1. alpha-Al2O3 (R-3c, No. 167), Mo_i, total magnetic moment 2 μB for q = +4 and 3 μB for q = +3: r²SCAN (remark: the same atoms are lower as another defect; an unsure charge correction; this method missed its lab check) transition level above valence band (+4/+3) 0.74 eV, transition level below conduction band (+4/+3) 6.42 eV
2. clean monoclinic ZrO2(-111) surface, C atom (bonded to 3 H and Ga; one of 2 alike) of intact adsorbed GaMe3, coverage 0.75 × 10¹⁴ cm⁻²: r²SCAN ΔSCF on r²SCAN+rVV10 geometries (remark: its lab check passed, but had no case like this) core-level C 1s binding energy (from the vacuum level of the adsorbate-free surface, calibrated to one measured line) 288.53 eV
3. acidic hydrolytic scission of Si-H in the SiGe cluster model SiH2(GeH3)-H by H3O⁺ in water, 3 additional explicit water molecules, 1 M etchant, direct pathway without adduct formation: LC-ωPBE-D3(BJ)/SMD//B3LYP-D4 (remark: this method missed its lab check; probably too high, as the hydronium must stay beside the bond) Gibbs energy barrier at 25 °C (largest rise from the reactants or any minimum reached first) 133.5 kJ/mol, log10 of the Eyring rate per bond in s⁻¹ (25 °C, 1 mol/L of etchant) -10.6
4. gaseous SnCl3(hfac)⁻, doublet, anion of: trichloro(hexafluoroacetylacetonato)tin: ωB97X-D3(BJ) zero-point energy 1.887 eV